First-principles data

- 2H-tungsten diselenide, (V_Se–Re_W) defect complex, 2H polytype, at the measured lattice, charge +1, atom: Re with 5 Se at 2.47 to 2.51 Å and 2 W at 3.07 Å, part of the defect: PBEsol ΔSCF on r2SCAN geometries (remark: such values missed their lab check, which had only other elements; the frozen core may make Re's shifts too large; less sure, as charge may have moved towards the hole) core-level Re 4f binding-energy shift (relative to Re on W's site at charge +1) -0.18 eV
- Co (Fm-3m), Mn-H pair (Mn on Co's site and interstitial H), 108-site supercell, 3.95 Å apart, sharing 1 host neighbour, H beside 6 Co: RPBE on rescaled r2SCAN geometries (remark: not checked against measurements) binding energy (positive if they attract) -0.003 eV
- AlN(10-10), with one NH2 on each top Al and one H on each top N, band of the wag of NH2 bonded to Al and Hf (mixed with the bend of NH bonded to three Al; one mode per cell) at the reacting site after the step N-H* + N-Hf(NH2)3* → (N)2Hf(NH2)2* + NH3 (earlier: HfCl4 binds at N-H and loses Cl as HCl, then NH3 replaces the grafted group's Cl with NH2, releasing HCl (three times)), 0.9 nm² cell: r2SCAN+rVV10 (remark: the product may have lower forms) share of the named motion in the band 74 %
- Ge(110), with one H on each top Ge atom, etch step (*Ge)(*GeH)2GeF + F2(g) → (*Ge)(*GeH)GeF2 + *GeHF (F2 breaking the Ge-Ge chain bond), 1.36 nm² cell: r2SCAN+rVV10 (remark: the molecule's second half may instead land elsewhere or escape) change in the cell's outward dipole (with the products adsorbed, from the surface before the step) -0.11 e Å
- baddeleyite-type hafnium oxide, (La_Hf–C_O) defect complex, on the O site with 4 Hf neighbours at a mean 2.20 Å, net spin 1 μB at charge -2 and 0 μB at charge -3, in a metastable form at charge -3: HSE06 (remark: the pair isn't bound at some charges; such barriers missed their lab check, and real ones can be far lower) classical capture barrier from the configuration-coordinate curves (electron capture at charge -2) 0.20 eV, Marcus capture barrier (electron capture at charge -2) 0.18 eV
- bixbyite indium oxide, (Oᵢ–Si_In) defect complex, charge +1, C1 symmetry: HSE06 at r2SCAN's lattice mean distance from Si to 4 O neighbours (for the defect's Si) 1.723 Å, bond length O-O (at the defect) 1.436 Å
- Ga-vacancy defect near the interface of a pseudomorphically strained Al₀.₅Ga₀.₅N epilayer on GaN(0001), 1.6 Å into the GaN from interface 2, the N face, (000-1), of GaN against Al0.5Ga0.5N, at a site bonded to 4 N, Fermi level at the VBM of GaN, against α-Ga: r2SCAN (remark: one site in one model; the defect moves or rebonds away from this site; not converged with the cell's size; not checked against measurements) formation energy (charge +3) 7.18 eV
- clean Cu(111), C atom (bonded to 3 H and C; one of 3 alike) of intact adsorbed tBuOH, coverage 1.14 per nm²: RPBE ΔSCF on r2SCAN+rVV10 geometries (remark: not checked against measurements; the hole is probably overscreened in this small cell) core-level C 1s binding-energy shift (relative to C bonded to 3 H and C in gaseous tBuOH, after adding the adsorbate-free surface's work function) -0.91 eV
- SiO₂-covered Si₃N₄, Si atom (bonded to 3 N at 1.76 to 2.03 Å; 3.7 Å from the defect's centre; 5.4 Å into the amorphous Si3N4 from the other interface) at an N vacancy (charge -3; 5.8 Å into the amorphous Si3N4 from the interface) in a stack: PBEsol ΔSCF on HSE06 geometries (remark: atoms' shifts narrowly missed their lab check; one small model of the interface; atoms move off their sites; a lower structure may be missing; the frozen core made Si's shifts 12% too large in test molecules) core-level Si 2p binding-energy shift (relative to the mean line inside the amorphous Si3N4 without the defect) -2.65 eV, initial-state part of the Si 2p shift (relative to the mean line inside the amorphous Si3N4 without the defect) -2.51 eV, final-state (screening) part of the Si 2p shift (relative to the mean line inside the amorphous Si3N4 without the defect) -0.14 eV
- bare Ir(111), C atom (in CH2O; bonded to 2 H and O, and to Ir of the surface) of the adsorbed product of the step OMe* → H2C=O* + H* (earlier: OMe is adsorbed alone), coverage 0.98 per nm²: r2SCAN+rVV10 (remark: the product may have lower forms) bond length C-H 1.09 Å, bond length C-O 1.42 Å, bond length C-Ir (to the surface) 2.08 Å, height above the adsorbate-free surface's top heavy atom 2.0 Å
- the reaction Al(C2H5)2F* → Al(C2H5)F* + C2H5* on Al-terminated Ni2Al3(10-11): r2SCAN+rVV10//rev-vdW-DF2 (remark: this method puts whole depositions too far uphill) reaction energy (each species adsorbed separately) -0.37 eV
- α-cristobalite SiO2(101) with 4.9 single silanols per nm², band of the Hf-O stretch of OH bonded to Hf (mixed with the bend of OH bonded to Hf; the 2nd highest in wavenumber of 3 such; one mode per cell) at the reacting site before the step Hf-O-H* + ZnEt2 → Hf-O-ZnEt* + C2H6 (earlier: HfCl4 binds at O-H and loses Cl as HCl, then H2O replaces the grafted group's Cl with OH, releasing HCl (three times)), 1.6 nm² cell: PBEsol (remark: not checked against measurements; less sure, as it couples to atoms that were held; rough, from few k-points) infrared intensity (per cell, summed over both in-plane directions) 58 km/mol
- H at an interstitial site near the interface between (0001)-oriented 4H-SiC and its Al₂O₃ overlayer, 3.8 Å into the amorphous Al2O3 from interface 2, the C face, (000-1), of 4H-SiC against Al2O3, bonded to 2 O at charge +1, bonded to 1 O at charge -1, Fermi level at the VBM of 4H-SiC, against H2 molecules: HISS (remark: one site in one model; includes a wider rearrangement of the stack; not checked against measurements) formation energy (charge +1) -1.80 eV
- hydrogen-passivated Si(100)-2×1 surface with one hydrogen atom on each dimer atom, etch step (*Si)2(*SiH)SiF + HF(g) + H2O(g) → (*Si)(*SiH)SiF2 + *SiH + H2O(g) (HF breaking the Si-Si back bond, with H2O as the proton's relay; doped with P; P in place of a subsurface Si, two bonds from the site), 1.18 nm² cell: r2SCAN+rVV10 (remark: for very heavy doping, and the dopant's effect is uncertain by about 0.1 eV) change in the cell's outward dipole (after the step, with any gaseous product gone, from the surface before the step) -0.21 e Å
- O vacancy with 2 N in place of 2 O beside it near the interface of amorphous HfO₂ on amorphous SiO₂, 0.3 Å into the amorphous HfO2 from interface 1: HSE06 (remark: one site in one model; a metastable level; involves a charge at which two N have bonded as N2 or its anion; includes a wider rearrangement of the stack; its depth differs with its charge; this method missed its lab check) transition level above valence band of amorphous HfO2 (+2/+1) 1.32 eV
- zinc-blende SiGe (F-43m), Tc on Si's site, an ordered alloy, in its lowest form at each charge: r2SCAN (remark: not checked against measurements) isotropic principal value of the elastic dipole (positive if it expands the crystal) (charge -1, Fermi level at the valence band top) 0.9 eV
- Mn at the Σ13(431)[1̄11] symmetric tilt GB in bcc Mo, substituting for Mo, 3.95 solute atoms per nm²: r2SCAN (remark: the functionals differ on the solute's moment) magnetic moment of the Mn solute 2.22 μB
- Si2Cl6 adsorbed on Si-terminated Mo3Si(110) precovered with 3.0 PF3 per nm², 1.35 nm² cell: RPBE//rev-vdW-DF2 (remark: the same calculation in rev-vdW-DF2 missed its lab check on clean surfaces; it binds differently on the clean surface) change in adsorption energy from the clean surface (positive if weaker) -0.28 eV
- a 2-atom In cluster on bare β-Mo2N(001), lowest form found, unreacted with the surface: r2SCAN+rVV10 (remark: this method missed its lab check; the slab's magnetism may be an artefact) binding energy per atom against isolated adatoms (positive if bound) 0.01 eV, energy to detach one atom as an isolated adatom 0.01 eV, binding energy per atom against free atoms (positive if bound) 3.15 eV
- the reaction Zr(MeCp)(CH3)* → Zr(MeCp)* + CH3* on Si-terminated ZrSi2(021) (axes c < a < b): harmonic transition-state theory on rev-vdW-DF2 (remark: this method missed its lab check on barriers) log10 of the forward rate constant in s⁻¹ (200 °C) 10.8, log10 of the forward rate constant in s⁻¹ (300 °C) 11.2, log10 of the forward rate constant in s⁻¹ (400 °C) 11.5, log10 of the backward rate constant in s⁻¹ (300 °C, per site at unit coverages) 1.1
- amorphous 4:1:1 indium-gallium-zinc oxide, In atom (bonded to 6 O; 2.76 Å from the defect) at an O vacancy holding two H (charge +2; as one H on metal and a hydroxyl; the missing O was bonded to 3 In; nearest metals In at 2.1 Å, In at 2.1 Å, In at 2.2 Å, In at 3.0 Å and In at 3.5 Å): HSE06 on r2SCAN geometries (remark: such values missed their lab check, which had only other elements; a learned potential made the glass; the structure isn't a minimum in HSE06) quadrupole coupling C_Q of ¹¹⁵In -205 MHz
- the reaction Ru(acac)2(CO)2* → Ru(acac)(CO)2* + acac* on Ru(0001) precovered with 13.2 Al per nm², 1.59 nm² cell, acac: acetylacetonate: harmonic transition-state theory on optB88-vdW//rev-vdW-DF2 (remark: the same calculation in rev-vdW-DF2 missed its lab check on clean surfaces' barriers; the surface itself rearranges; the search may have missed a lower arrangement of the layer; may be too fast, as any rise to the separated fragments isn't counted) log10 of the forward rate constant in s⁻¹ (200 °C) 3.9, log10 of the forward rate constant in s⁻¹ (300 °C) 5.5, log10 of the forward rate constant in s⁻¹ (400 °C) 6.6, log10 of the reaction probability per collision from the gas (300 °C) 0.0
- HfZrO4 (Pc), W on Hf's site next to interstitial H, polar orthorhombic phase, Hf and Zr in alternate (001) planes, charge +1, spin 1, about C1 symmetry, nucleus: Hf with 7 O at 2.04 to 2.26 Å, 3.48 Å from the atom with the most spin: HSE06 (remark: hardly checked against measurements for such a metal; the isotropic part lacks core polarization) isotropic ¹⁷⁷Hf hyperfine coupling a 6.60 MHz, axial ¹⁷⁷Hf hyperfine coupling b (A∥ = a + 2b) 0.35 MHz
- amorphous Ga-Zn oxide (Ga:Zn = 5:1), Ga atom (bonded to 6 O; 2.85 Å from the defect) at interstitial H (charge -1; as a hydroxyl; nearest metals Ga at 2.4 Å, Ga at 2.5 Å, Ga at 2.8 Å, Ga at 3.0 Å and Ga at 3.2 Å): HSE06 on r2SCAN geometries (remark: such values missed their lab check; a learned potential made the glass; metals trap two of the electrons; includes a lasting rearrangement of the glass) quadrupole coupling C_Q of ⁷¹Ga -14.6 MHz